First-principles data

1. added Ni atom in a-CaMgSi2O6, in the 0 charge state, mean over the most stable site of each cell: DD-PBE0 on r2SCAN geometries (remark: not checked against measurements; a learned potential made the glass) solution energy (against a free Ni atom) -0.93 eV
2. HfO2(-111) (monoclinic, fluorinated surface, 18.3 F/nm²), ligand transfer F* + BCl3 → Cl* + BFCl2, which hands Cl to a top Hf atom (originally bonded to 5 F and 3 O; already with 1 Cl in place of as many F), 1.31 nm² surface cell: transition-state theory on RPBE//r2SCAN+rVV10 (remark: r2SCAN+rVV10 missed its lab check on barriers; a lower path may exist; a surface atom is also pulled from its site; the starting surface has a lower form; the surface is metastable, as it has a lower form) log10 of the rate of crossing the barrier in s⁻¹ (from the gas at 1 Torr, per free site, 150 °C) -9.0, log10 of the rate of crossing the barrier in s⁻¹ (from the gas at 1 Torr, per free site, 250 °C) -7.0, log10 of the rate of crossing the barrier in s⁻¹ (from the gas at 1 Torr, per free site, 350 °C) -5.7
3. c-boron nitride, substitutional arsenic on the boron site (AsB), q = +1, S = 1/2, no scattering by free electrons or holes: HSE06 (partly with r2SCAN force constants) + T-matrix and Boltzmann transport (remark: the same calculation in r2SCAN missed its lab check on dopants that give free carriers; the defect's scattering is probably a little low; leaves out scattering by the defect's spin or reorientation; from a small supercell, whose images affect the defect strongly) threshold defect concentration (lowering the lattice thermal conductivity at 300 K by 10%) 2.4e+18 cm⁻³, threshold defect concentration (lowering the lattice thermal conductivity at 300 K by 50%) 4.5e+19 cm⁻³
4. intermediate in the aqueous cleavage of the Si-H bond of Si(GeH3)(OH)2-H (a cluster model of SiGe) by HF, 3 further explicit waters, etchant at 1 mol/L, associative path; at this point: adduct: ωB97M-V/SMD//B3LYP-D4 Si-H Wiberg bond order (bond to the leaving group) 0.85, intrinsic atomic orbital charge on the central Si 1.33 e, intrinsic atomic orbital charge on the leaving H -0.23 e, Si-F Wiberg bond order (new bond) 0.43
5. MgO (magnesia) (#225), (311) slab, 16.4 Å slab, with a stepped cut in a cell of 5.14 × 5.93 Å at 107°, for the O atom 0.45 Å below the outermost atom: r2SCAN (remark: may depend on the slab's thickness) Bader charge -1.64 e, shortest O-Mg distance 1.868 Å
6. TaN (tantalum mononitride) (#189), bound F–vacancy pair, with the vacancy on the Ta site,, lowest in energy of the symmetry-distinct Ta sites, F coordination: 3 Ta + 6 N, incl. vacancy formation relative to elemental Ta, HF reacting to give trapped F and free H2: RPBE on rescaled r2SCAN geometries (remark: not checked against measurements) solution energy (without zero-point energy) 2.95 eV, solution energy (with zero-point energy from r2SCAN) 2.93 eV
7. Pb-doped anatase TiO2 with 1 Pb on the Ti sublattice and 2 H at interstitial sites per 8 f.u., stress-free P2 structure, lowest-energy arrangement identified, parent anatase axes, a ≤ b: LDA (remark: not checked against measurements; includes local shifts around the defects) mean polar displacement of Ti along a 0.025 Å, mean polar displacement of Ti along b 0.025 Å, mean polar displacement of Ti along c 0.000 Å, ionic polarization from formal charges 2.3 μC/cm²
8. a bilayer of α-In2Se3 (fourfold side up) on α-In2Se3 (fourfold side down) in AbBcA BaCcB stacking, at -4% biaxial strain, sites lettered from the bottom, anions in capitals: rev-vdW-DF2 (remark: not checked against measurements; a layer's own planes slip at some shifts, so it may keep its form only by symmetry) electrostatic potential step (vacuum above minus below) 21.8 mV, interlayer shear mode of rigid layers 11.5 cm-1, interlayer breathing mode of rigid layers 21.0 cm-1, mean electrostatic potential at the upper layer's atoms minus the lower's 22.9 mV